First-principles data

compound  symmetry  method  remark  result
RbLiS  P4/nmm  HSE06  -  calculated smallest direct gap 3.91 eV
cesium triborate  P2<sub>1</sub>2<sub>1</sub>2<sub>1</sub>  r2SCAN+rVV10  -  ΔH<sub>f</sub> -2.63 eV per atom
K<sub>3</sub>Te<sub>7</sub>  Cmmm  r2SCAN  -  ΔH<sub>f</sub> -0.60 eV per atom
Lu<sub>3</sub>InSe<sub>6</sub>  P2<sub>1</sub>/m  r2SCAN+rVV10  -  D<sub>calc</sub> 7.62 g/cm^3; atomization energy per atom 4.95 eV per atom
Cs<sub>3</sub>P<sub>7</sub>  R3  HSEsol  -  V/N 35.0 Å^3/atom
La2Be2O5  C2/c  r2SCAN, harmonic  -  r2SCAN frequency of the lowest optical mode at Γ (negative values denote imaginary frequencies) 56 1/cm; highest q = 0 phonon frequency from the analytic part of the r2SCAN dynamical matrix 831 1/cm; softest cell-doubling zone-boundary phonon in r2SCAN (imaginary frequencies given as negative) 32 1/cm; most negative vibrational frequency with the r2SCAN meta-GGA (0 if all frequencies are real) 0 1/cm; ω<sub>max</sub> (r2SCAN) 908 1/cm; r²SCAN mean phonon frequency 407 1/cm
LuNi<sub>5</sub>  P6/mmm  r2SCAN  -  G 83.5 GPa; tensile modulus 216 GPa
PbGeF6  R-3m  PBE  -  magnetic moment 0.00 μ_B/atom
LuSc2Te2Br5  P-1  r2SCAN+D4  -  V/N 34.1 Å^3/atom
Sm<sub>3</sub>Tl<sub>5</sub>  Cmcm  PBEsol  4f levels left out  calculated bandgap 0.00 eV
RaSr<sub>2</sub>Cl<sub>6</sub>  Immm  r2SCAN+rVV10  -  ΔH<sub>f</sub> -2.92 eV per atom
Cs2AgBiI6  Fm-3m  PBE  -  D<sub>calc</sub> 4.86 g/cm^3; E<sub>hull</sub> (compound itself excluded from the hull) 30 meV per atom; atomization energy per atom 2.31 eV per atom
LiInF<sub>4</sub>  P312  r2SCAN  -  D<sub>calc</sub> 4.29 g/cm^3; E<sub>hull</sub> (compound itself excluded from the hull) 60 meV per atom; atomization energy per atom 4.14 eV per atom
Na<sub>3</sub>Mn<sub>2</sub>Si<sub>2</sub>O<sub>8</sub>  P1  PBE  -  D<sub>calc</sub> 2.88 g/cm^3; E<sub>hull</sub> (compound itself excluded from the hull) 74 meV per atom; atomization energy per atom 5.09 eV per atom; N(E<sub>F</sub>) 0.40 per eV per atom
Ba<sub>2</sub>HfOF<sub>6</sub>  C2/c  r2SCAN  -  calculated smallest direct gap 4.93 eV
GdAlF<sub>6</sub>  Fm-3m  r2SCAN  -  ΔH<sub>f</sub> -4.08 eV per atom